{"compound": "Rh2CoAl", "space_group": "Fm-3m", "system": "(110) surface, 4.2 Å film", "method": "HSE06", "remark": "doubtful: it includes the strain energy of another functional's geometry", "surface energy per unit area [J/m2]": 2.10}
{"compound": "delta-Al3Ni2", "space_group": "P-3m1", "system": "(11-20) surface, 6.0 Å film", "method": "LDA", "remark": "doubtful: it includes the strain energy of another functional's geometry", "surface energy per unit area [J/m2]": 1.95}
{"compound": "(112̄0) rhombohedral MgZn₄S₄Te surface", "space_group": "R3m", "system": "3.9-Å-thick slab", "method": "PET-MAD-S 1.6 (machine-learned potential)", "surface energy per unit area [J/m2]": 0.36}
{"compound": "(100) orthorhombic Mg₅In surface", "space_group": "Amm2", "system": "8.1-Å-thick slab", "method": "HSE06", "remark": "doubtful: it includes the strain energy of another functional's geometry", "surface energy per unit area [J/m2]": 0.69}
{"compound": "(100) tetragonal Mo₂RhNi surface", "space_group": "I4/mmm", "system": "7.5-Å-thick slab", "method": "r2SCAN+rVV10", "remark": "doubtful: it includes the strain energy of another functional's geometry", "surface energy per unit area [J/m2]": 3.12}
{"compound": "In4AlP4Sb", "space_group": "I-4m2", "system": "(100) surface, 8.4 Å film", "method": "HSE06", "remark": "doubtful: it includes the strain energy of another functional's geometry", "surface energy per unit area [J/m2]": 0.60}
{"compound": "(001) tetragonal Ti₆C₂O surface", "space_group": "P4₂/mnm", "system": "4.6-Å-thick slab", "method": "PBEsol", "surface energy per unit area [J/m2]": 3.28}
{"compound": "BaGaAlTe4", "space_group": "P4/nbm", "system": "(100) surface, 12.6 Å film", "method": "r2SCAN+D4", "remark": "doubtful: it includes the strain energy of another functional's geometry", "surface energy per unit area [J/m2]": 0.30}